Q: What does HSE06 give for monoclinic C1 N1 Nb1 Ti1 (space group P2$_1$/m, #11)?
A: The formation energy is -1.20 eV per atom.

Q: What does r2SCAN0+SOC give for orthorhombic As2 Ba1 Hg1 Sr1 (space group Cmc2$_1$, #36) (on the lattice of BaSrHgP2)?
A: The calculated smallest direct gap is 1.510 eV.

Task: estimate the LDA result for hexagonal C2 N3 Nb4 W1 (space group P$\bar{6}$m2, #187).
Answer: calculated band gap 0.00 eV

Q: What does HISS give for rhombohedral Bi1 Se2 Tl1 (space group R3m, #160)?
A: The calculated smallest direct gap is 0.944 eV.

Q: What does rVV10 give for rhombohedral Bi2 Se2 Sn1 Te2 (space group R3m, #160) (-0.8% biaxial strain in the (0001) plane)?
A: The lowest optical phonon at the zone centre (negative if imaginary) is 30.36 cm⁻¹.

Q: What does SOGGA11 give for tetragonal Al1 Ge1 K1 O4 (space group I$\bar{4}$, #82) (remark: without LO-TO splitting)?
A: The highest zone-center phonon frequency is 906 cm⁻¹.

Task: estimate the r2SCAN+rVV10 result for ScCoAl5 (space group P4/mmm) (remark: doubtful: it includes the strain energy of another functional's geometry).
Answer: formation energy -0.49 eV per atom

Task: estimate the HSE06+D3(BJ) result for monoclinic ordered TiS$_{0.5}$Se$_{1.5}$ (space group C2/m, #12) (on the lattice of Hf2SSe3).
Answer: calculated smallest direct gap 0.730 eV

Task: estimate the LDA result for tetragonal Al3 Co4 Sn1 (space group P4/mmm, #123) (on the lattice of Co4Al3Ge).
Answer: calculated band gap 0.00 eV

Task: estimate the AM05 result for monoclinic ordered W$_{0.5}$Mo$_{0.5}$Al (space group Pm, #6) (on the lattice of WMoNi2).
Answer: density of states within about 0.2 eV of the Fermi level 0.439 states/eV per atom

Q: What does PET-OMat-S (machine-learned potential) give for RhPt3B4 (space group C222) (remark: doubtful: the cell is unstable against strain in DFT)?
A: The shear modulus (Hill average) is 43.03 GPa, the Young's modulus (Hill average) is 119.6 GPa, the Poisson's ratio (Hill average) is 0.390, the longitudinal speed of sound in a polycrystal is 4.638 km/s, the transverse speed of sound in a polycrystal is 1.973 km/s and the elastic Debye temperature is 277.3 K.

Task: estimate the r2SCAN result for monoclinic Ge2 Si2 V1 W1 (space group C2/m, #12) (on the lattice of TaWGe2Si2).
Answer: density of states within about 0.2 eV of the Fermi level 0.358 states/eV per atom, Drude plasma energy (mean over directions) 3.652 eV and resistivity times mean free path, ρλ (mean over directions) 17.38 10⁻¹⁶ Ω m²

Task: estimate the r2SCAN result for orthorhombic Mg2 Ra1 S2 Se1 (space group Immm, #71).
Answer: volume 25.0 Å³ per atom

Task: estimate the HSE06 result for hexagonal Al1 Au1 Ti1 (space group P$\bar{6}$m2, #187).
Answer: density of states within about 0.2 eV of the Fermi level 0.435 states/eV per atom and mean Fermi velocity 5.539 10⁵ m/s

Task: estimate the r2SCAN result for rhombohedral ordered Sn$_{0.125}$Ge$_{0.125}$Si$_{0.75}$ (space group R3, #146).
Answer: formation energy 0.22 eV per atom

Q: What does HSE06+D3(BJ) give for orthorhombic ordered Zr$_{1.5}$Ti$_{1.5}$Te$_2$ (space group Amm2, #38)?
A: The volume is 21.5 Å³ per atom.